ScCoGa$_{5}$ (P4/mmm) | DFT-PBEsol | density of states N(E) averaged over approximately E$_{F}$ ± 0.2 eV: 0.302 states/eV per atom
Ba$_{2}$TiTaO$_{6}$ (P4/mmm) | DFT-PBEsol | density of states N(E) averaged over approximately E$_{F}$ ± 0.2 eV: 0.229 states/eV per atom
WVS₄ (No. 187) | r²SCAN+rVV10 | density of states N(E) averaged over approximately E$_{F}$ ± 0.2 eV: 0.141 states/eV per atom | spin polarisation in the vicinity of the Fermi level: -57.34 % | maximum local spin moment: 0.839 μB
rutile VO$_{2}$, -1.5% uniaxial strain along [001], other dimensions held | DFT-PBEsol | density of states N(E) averaged over approximately E$_{F}$ ± 0.2 eV: 0.517 states/eV per atom | spin polarisation in the vicinity of the Fermi level: 69.45 % | maximum local spin moment: 0.968 μB | strain-induced change in total energy: 3.265 meV atom⁻¹ | σ$_{uniaxial}$ (tensile > 0): -6.549 GPa
Na$_{2}$Cd$_{2}$CTe (Pmm2) | DFT-PBEsol | density of states N(E) averaged over approximately E$_{F}$ ± 0.2 eV: 0.049 states/eV per atom
AgIn$_{2}$ (I4/mmm), at 1.5 GPa | DFT-r2SCAN | density of states N(E) averaged over approximately E$_{F}$ ± 0.2 eV: 0.403 states/eV per atom | mean magnitude of the group velocity on the Fermi surface: 12.06 10⁵ m/s
MgIn$_{2}$As$_{2}$ (R$\bar{3}$m) | DFT-r2SCAN | density of states N(E) averaged over approximately E$_{F}$ ± 0.2 eV: 0.073 states/eV per atom
AlW$_{7}$ (P2/m) | DFT-PBEsol | density of states N(E) averaged over approximately E$_{F}$ ± 0.2 eV: 0.493 states/eV per atom